(100)-oriented AlIrO₄ surface [Cmmm, no. 65], 12.4 Å thick by r²SCAN -> DOS near EF (about ±0.2 eV) 0.452 states/eV per atom
ScHfIr2 [I4/mmm] by optB88-vdW -> DOS near EF (about ±0.2 eV) 0.504 states/eV per atom, average Fermi velocity 5.267 10⁵ m/s
(010)-oriented Hg₂MgTe₃ surface [Cc, no. 9], 6.9 Å thick by r²SCAN -> electron affinity (EA) 3.75 eV
monoclinic Cu₂SiS₃ [Cc, no. 9] by HSE (remark: doubtful: it includes the strain energy of another functional's geometry) -> formation energy from the elements -0.56 eV/atom